First-principles data

| formula | symmetry | system | method | result | expt. |
|---|---|---|---|---|---|
| cubic perovskite SrNbO3 | Pm-3m | at 5 GPa | RPBE | density of states within about 0.2 eV of the Fermi level 0.237 states/eV per atom | - |
| TiAg | P4/nmm | - | LDA | density of states within about 0.2 eV of the Fermi level 0.531 states/eV per atom; mean Fermi velocity 4.402 10⁵ m/s | - |
| Mo2Rh | Fm-3m | at 3 GPa | LDA | density of states within about 0.2 eV of the Fermi level 1.062 states/eV per atom; mean Fermi velocity 3.887 10⁵ m/s | - |
| Ca2BiNbO6 | P4/mmm | on the lattice of Sr2BiNbO6 | PBEsol | density of states within about 0.2 eV of the Fermi level 0.144 states/eV per atom | - |
| ScTaPb2Ge2 | C2 | - | MS2 | density of states within about 0.2 eV of the Fermi level 0.446 states/eV per atom | - |
| triiron silicide (Fe3Si) | Fm-3m | - | LDA | density of states within about 0.2 eV of the Fermi level 0.854 states/eV per atom; mean Fermi velocity 2.238 10⁵ m/s; spin polarisation near the Fermi level 1.91 %; largest spin moment on one atom 2.477 μB | ordered moment = 2.2 μB (D0_3 (AlFe3 type), for Fe, 0 K, C site) |
| HfZrN2 | Pmmn | - | PBE+rVV10L | density of states within about 0.2 eV of the Fermi level 0.265 states/eV per atom | - |
| Zr2V | P-6m2 | - | PW91 | density of states within about 0.2 eV of the Fermi level 1.343 states/eV per atom | - |